DFT results

Q: What does r²SCAN give for an additional F atom in a-WN (in one cell, at the most stable site, with nearby atoms W 2.15, W 2.15, W 2.26, N 2.39, N 2.41, N 2.41 Å away, without zero-point energy) (remark: not checked against measurements; a learned potential made the glass)?
A: The ΔE_sol per atom from F2(g) at the lowest-energy site is -2.76 eV.

Task: estimate the r²SCAN result for an extra O atom in amorphous Ta75Si25 (in one cell, at the most stable site, with nearby atoms Ta 2.13, Ta 2.17, Ta 2.19, Ta 2.21, Ta 2.22, Ta 2.47 Å away, without zero-point energy) (remark: not checked against measurements; a learned potential made the glass).
Answer: solution energy per atom at the most stable site relative to triplet O2 gas -4.13 eV

Task: estimate the RPBE on rescaled r2SCAN geometries result for an additional Cl atom in a-Ta2N (in one cell, at the most stable site, with nearby atoms Ta 2.40, Ta 2.63, Ta 2.81, Ta 2.83, Ta 2.87, Ta 2.89 Å away, without zero-point energy) (remark: not checked against measurements; a most stable site has a host atom moved to another place, and a lower one may have been missed; a learned potential made the glass).
Answer: ΔE_sol per atom from Cl2(g) at the lowest-energy site -0.07 eV

Q: What does r²SCAN give for an additional N atom in a-TaN (mean over cells, without zero-point energy) (remark: not checked against measurements; the glass itself settled at a site, which makes this unsure; a most stable site has a host atom moved to another place, and a lower one may have been missed; a learned potential made the glass)?
A: The ΔE_sol per atom from N2(g) at the lowest-energy site is -1.87 eV.

Task: estimate the RPBE on rescaled r2SCAN geometries result for an additional O atom in a-Ti37Al27C36 (in one cell, at the most stable site, with nearby atoms Al 1.75, Al 1.77, Al 1.83 Å away, without zero-point energy) (remark: not checked against measurements; a learned potential made the glass).
Answer: solution energy per atom at the most stable site relative to triplet O2 gas -4.35 eV

Q: What does r²SCAN give for an additional C atom in a-Ta36Si14N50 (in one cell, at the most stable site, with nearby atoms Si 1.94, Si 1.95, Ta 2.12, Ta 2.15, Ta 2.47 Å away, without zero-point energy) (remark: not checked against measurements; a learned potential made the glass)?
A: The solution energy at the most stable site (per atom, from diamond) is 0.04 eV.

Q: What does PBEsol on rescaled r2SCAN geometries give for an additional H atom in a-W2N (in one cell, at the most stable site, with nearby atoms W 1.85, W 1.88, W 1.94 Å away, without zero-point energy) (remark: not checked against measurements; the glass itself settled at a site, which makes this unsure; a learned potential made the glass)?
A: The ΔE_sol per atom from H2(g) at the lowest-energy site is -0.25 eV.

Q: What does RPBE on rescaled r2SCAN geometries give for an extra O atom in amorphous Ru50Ta50 (in one cell, at the most stable site, with nearby atoms Ta 2.04, Ta 2.10, Ta 2.11, Ta 2.13 Å away, without zero-point energy) (remark: not checked against measurements; a learned potential made the glass)?
A: The solution energy per atom at the most stable site relative to triplet O2 gas is -2.83 eV.

Task: estimate the r²SCAN result for an additional C atom in a-Ti42Si8N50 (in one cell, at the most stable site, with nearby atoms Si 1.88, Ti 2.09, Ti 2.18, Ti 2.23, Ti 2.30, Ti 2.30 Å away, without zero-point energy) (remark: not checked against measurements; a learned potential made the glass).
Answer: solution energy at the most stable site (per atom, from diamond) -0.28 eV

Q: What does RPBE on rescaled r2SCAN geometries give for an additional N atom in a-Ta4N5 (in one cell, at the most stable site, with nearby atoms Ta 2.11, Ta 2.15, Ta 2.17, Ta 2.19, Ta 2.32 Å away, without zero-point energy) (remark: not checked against measurements; the glass itself settled at a site, which makes this unsure; a most stable site has a host atom moved to another place, and a lower one may have been missed; a learned potential made the glass)?
A: The ΔE_sol per atom from N2(g) at the lowest-energy site is -1.15 eV.

Task: estimate the PBEsol on rescaled r2SCAN geometries result for an extra H atom in amorphous WN (in one cell, at the most stable site, with nearby atoms N 1.03, N 2.38, N 2.49 Å away, without zero-point energy) (remark: not checked against measurements; a learned potential made the glass).
Answer: ΔE_sol per atom from H2(g) at the lowest-energy site -0.44 eV

Q: What does r²SCAN give for an additional N atom in a-WSi2 (in one cell, at the most stable site, with nearby atoms Si 1.78, Si 1.80, Si 1.81, W 2.24 Å away, without zero-point energy) (remark: not checked against measurements; a learned potential made the glass)?
A: The ΔE_sol per atom from N2(g) at the lowest-energy site is -0.63 eV.

Q: What does RPBE on rescaled r2SCAN geometries give for an additional O atom in a-TiSi (mean over cells, without zero-point energy) (remark: not checked against measurements; a site's energy may be too low, if the glass itself settled; a most stable site has a host atom moved to another place, and a lower one may have been missed; a learned potential made the glass)?
A: The solution energy per atom at the most stable site relative to triplet O2 gas is -3.35 eV.

Q: What does RPBE on rescaled r2SCAN geometries give for an additional O atom in a-Ta50C25N25 (in one cell, at the most stable site, with nearby atoms Ta 1.98, Ta 1.99, Ta 2.17 Å away, without zero-point energy) (remark: not checked against measurements; a learned potential made the glass)?
A: The solution energy per atom at the most stable site relative to triplet O2 gas is -3.17 eV.

Q: What does RPBE on rescaled r2SCAN geometries give for an additional H atom in a-Ta50N32O18 (in one cell, at the most stable site, with nearby atoms Ta 1.93, Ta 2.01, Ta 2.07 Å away, without zero-point energy) (remark: not checked against measurements; a learned potential made the glass)?
A: The ΔE_sol per atom from H2(g) at the lowest-energy site is -0.43 eV.

Q: What does PBEsol on rescaled r2SCAN geometries give for an extra O atom in amorphous Ru37Ta37N26 (in one cell, at the most stable site, with nearby atoms Ta 1.98, Ta 2.03, Ta 2.03, Ru 2.13 Å away, without zero-point energy) (remark: not checked against measurements; a learned potential made the glass)?
A: The solution energy per atom at the most stable site relative to triplet O2 gas is -3.00 eV.

Q: What does PBEsol on rescaled r2SCAN geometries give for an additional B atom in a-Ta2N (mean over cells, without zero-point energy) (remark: not checked against measurements; a learned potential made the glass)?
A: The solution energy at the most stable site (per atom, from α-rhombohedral B) is -1.48 eV.

Task: estimate the r²SCAN result for an additional Cl atom in a-TaN (in one cell, at the most stable site, with nearby atoms Ta 2.37, Ta 2.46, Ta 2.55, N 2.64, N 2.68 Å away, without zero-point energy) (remark: not checked against measurements; the glass itself settled at a site, which makes this unsure; a most stable site has a host atom moved to another place, and a lower one may have been missed; a learned potential made the glass).
Answer: ΔE_sol per atom from Cl2(g) at the lowest-energy site -0.38 eV

Q: What does PBEsol on rescaled r2SCAN geometries give for an additional H atom in a-Pd80Si20 (in one cell, at the most stable site, with nearby atoms Pd 1.76, Pd 1.94, Pd 1.96, Pd 2.05, Pd 2.15 Å away, without zero-point energy) (remark: the same calculation in r2SCAN missed its lab check on diffusion barriers; a learned potential made the glass)?
A: The ΔE_sol per atom from H2(g) at the lowest-energy site is -0.38 eV.

Q: What does r²SCAN give for an additional O atom in a-Ta2N (mean over cells, without zero-point energy) (remark: not checked against measurements; the glass itself settled at a site, which makes this unsure; a most stable site has a host atom moved to another place, and a lower one may have been missed; a learned potential made the glass)?
A: The solution energy per atom at the most stable site relative to triplet O2 gas is -4.24 eV.

Task: estimate the r²SCAN result for an extra F atom in amorphous TiN (in one cell, at the most stable site, with nearby atoms Ti 2.06, Ti 2.12, Ti 2.20 Å away, without zero-point energy) (remark: not checked against measurements; a learned potential made the glass).
Answer: ΔE_sol per atom from F2(g) at the lowest-energy site -4.27 eV

Q: What does r²SCAN give for an additional F atom in a-Ti35Al15N50 (in one cell, at the most stable site, with nearby atoms Al 1.81, Ti 2.05, N 2.52 Å away, without zero-point energy) (remark: not checked against measurements; a most stable site has a host atom moved to another place, and a lower one may have been missed; a learned potential made the glass)?
A: The ΔE_sol per atom from F2(g) at the lowest-energy site is -4.79 eV.

Q: What does PBEsol on rescaled r2SCAN geometries give for an extra F atom in amorphous Ru50Ta50 (in one cell, at the most stable site, with nearby atoms Ta 2.12, Ta 2.17, Ta 2.21, Ta 2.23 Å away, without zero-point energy) (remark: not checked against measurements; a learned potential made the glass)?
A: The ΔE_sol per atom from F2(g) at the lowest-energy site is -1.72 eV.

Q: What does PBEsol on rescaled r2SCAN geometries give for an additional Cl atom in a-MoN (in one cell, at the most stable site, with nearby atoms Mo 2.54, Mo 2.58, Mo 2.58, N 2.91 Å away, without zero-point energy) (remark: not checked against measurements; a site's energy may be too low, if the glass itself settled; a most stable site has a host atom moved to another place, and a lower one may have been missed; a learned potential made the glass)?
A: The ΔE_sol per atom from Cl2(g) at the lowest-energy site is -1.67 eV.